First-principles data

- NbReO₆ (niobium rhenium oxide) (P-1, triclinic): r²SCAN+rVV10 bulk modulus K 68 GPa
- MnGa₃O₆ (manganese gallium oxide) (P-1, triclinic): DFT-r2SCAN bulk modulus K 163 GPa
- Ac₂Si₂S₇ (P-1, triclinic): DFT-r2SCAN bulk modulus K 49 GPa
- LaAsS (Pnma, orthorhombic): DFT-r2SCAN bulk modulus K 72 GPa